Computed values

* C5H8N2O4S [P21/c]: r2SCAN+rVV10 computed direct band gap 3.94 eV
* Ta4CuGaC2 [P-6m2]: DFT-r2SCAN L* value 76, CIE a* 4, yellowness (b*) 5, chroma C* 6
* V₉Te₈ (vanadium telluride) [No. 1]: DFT-r2SCAN me* (12° from [101̄]) 6.5 mₑ, me* (5° from [110]) 18 mₑ, me* (16° from [11̄1]) 33 mₑ
* YBiFe₆(BO₃)₈ [No. 3]: r2SCAN+U b-axis hole effective mass 2.4 mₑ, effective mass of holes along c* 3.1 mₑ, mh* along a 6.0 mₑ
* SnV₃O₈ (tin vanadium oxide) [No. 8]: r2SCAN+U bulk modulus K 164 GPa
* Sc₄GeAs₂S [No. 10]: DFT-r2SCAN imaginary dielectric function ε2 (interband only) at 3 eV 11, imaginary dielectric function ε2 (interband only) at 5 eV 7.7
* GdWO₄Br (gadolinium bromide tungstate) [No. 2]: r2SCAN shifted to the HSE06 gap n(589 nm) at 8° from the b axis 1.93, RI at 589 nm (vibration direction 12° from a) 2.01, refractive index approximately perpendicular to (001) at a wavelength of 589 nm 2.05
* Cs₂SrCu₂H₆ (cesium strontium copper hydride) [No. 166]: r2SCAN+SOC spin-orbit-induced spin splitting in the valence band 0.00 meV, α (VB spin splitting) 0.00 eV Å, spin splitting ΔCB 0.00 meV, conduction-band spin-splitting constant α 0.00 eV Å
* Mg3(BO3)2 [Pnnm]: DFT-r2SCAN effective electron mass in the b direction 0.37 mₑ, conduction-band effective mass along c 0.52 mₑ, a-axis electron effective mass 0.53 mₑ
* Mn₃Pt intermetallic [No. 194]: DFT-r2SCAN reflectivity (450 nm) 55 %, reflectivity (550 nm) 53 %, reflectivity (633 nm) 54 %, reflectivity (650 nm) 54 %
* CaGaTeO6 [P-31c]: DFT-r2SCAN enthalpy of formation -1.8 eV per atom
* Ca₃CoIrO₆ (calcium cobalt iridium oxide) [No. 15]: r2SCAN+U Co 3d orbital occupancy per atom 7.2, mean energy of the filled cobalt 3d states measured from the valence band edge -3.90 eV, Ir 5d orbital occupancy per atom 6.7, mean energy of the filled iridium 5d states measured from the valence band edge -3.68 eV, O 2p orbital occupancy per atom 5.2, mean energy of the filled oxygen 2p states measured from the valence band edge -3.74 eV
* RbSrInO₃ (rubidium strontium indium oxide) [No. 63]: DFT-r2SCAN enthalpy of formation -2.1 eV per atom
* Sc3SbPO [P21/m]: DFT-r2SCAN imaginary dielectric function ε2 (interband only) at 3 eV 11, imaginary dielectric function ε2 (interband only) at 5 eV 7.2
* RaZnPH [No. 156]: DFT-r2SCAN E_above_hull 0.0 meV per atom, cohesive energy Ec 2.90 eV per atom, ρ_calc 6.45 g/cm^3, DFT+SOC formation energy -0.734 eV per atom
* Na₄CrNp₃N₈ (sodium chromium neptunium nitride) [No. 12]: DFT-r2SCAN mean atomic volume 14 Å³ per atom